First-principles data

When InZnKH6 in #187 is calculated with PBEsol (remark: without LO-TO splitting), the highest Γ-point phonon frequency is 1742 1/cm.
When Zn3CdMg2O6 in #146 (-1.2% uniaxial strain parallel to [0001]) is calculated with PBEsol (remark: without LO-TO splitting), the highest Γ-point phonon frequency is 584 1/cm.
We ran LDA on AgCd in Fd-3m (remark: without LO-TO splitting) and found that its highest Γ-point phonon frequency is 151 1/cm.
We ran SevenNet-0 (machine-learned potential) on ZnMg2S3 in #164 (remark: without LO-TO splitting) and found that its highest Γ-point phonon frequency is 315 1/cm.
We ran PBEsol on a sheet of BiTeI (+2% biaxial strain in its plane) (remark: without LO-TO splitting) and found that its highest Γ-point phonon frequency is 148 1/cm.
We ran optB88-vdW on CuAu-ordered Ga2SbAs in P-4m2 (+1.6% biaxial strain in the (100) plane, other dimensions held) (remark: without LO-TO splitting) and found that its highest Γ-point phonon frequency is 227 1/cm.
When ordered Mg0.75Cd0.25F2 in #47 (lattice parameters set to Mg3ZnF8 values) is calculated with PBEsol (remark: without LO-TO splitting), the highest Γ-point phonon frequency is 703 1/cm.
When NiPd2Co in #8 is calculated with SevenNet-l3i5 (machine-learned potential) (remark: without LO-TO splitting), the highest Γ-point phonon frequency is 265 1/cm.
We ran PBE on AgSrAs in #194 (remark: without LO-TO splitting) and found that its highest Γ-point phonon frequency is 169 1/cm.
When Al3Ga2InP6 in #157 is calculated with r2SCAN (remark: without LO-TO splitting), the highest Γ-point phonon frequency is 426 1/cm.
When TaRhCo2 in P4/mmm (-0.75% biaxial strain in the (100) plane) is calculated with PBE (remark: without LO-TO splitting), the highest Γ-point phonon frequency is 253 1/cm.
We ran r2SCAN on a 2D slab of CoBrCl (remark: without LO-TO splitting) and found that its highest Γ-point phonon frequency is 248 1/cm.